| formula | space group | case | method | remark | result |
|---|---|---|---|---|---|
| ZnGeN2 | P21/c | - | PBE | - | energy relative to the R3m structure -112.8 meV/atom |
| Ga2AlAsSb2 | P3m1 | - | PBEsol+D3(BJ) | doubtful: it includes the strain energy of another functional's geometry | formation energy -0.1 eV/atom |
| Pd4Se | P-421c | [001] axis strained uniaxially by +0.5% | PBEsol | - | volume 15 Å³/atom |
| NiMn | P4/mmm | - | PBEsol | - | density of states within about 0.4 eV of the Fermi level 0.956 states/eV per atom; highest zone-centre vibration of the computed cell 271.4 cm⁻¹; largest spin moment on one atom 2.731 μB |
| GeSSe | - | atomically thin sheet, biaxial in-plane strain ε = +1% | PBEsol | without LO-TO splitting | highest zone-center phonon 368 cm-1 |
| TaSiC2 | P-4m2 | - | SevenNet-l3i5 (machine-learned potential) | - | bulk modulus 188 GPa |
| HfSnO4 | Cmmm | +1% biaxial strain in the (001) plane | PBEsol | without LO-TO splitting | highest zone-center phonon 744 cm-1 |
| InGe2SbS5 | - | sheet, +1.2% biaxial strain in its plane | r2SCAN | doubtful | electron affinity 4.7 eV |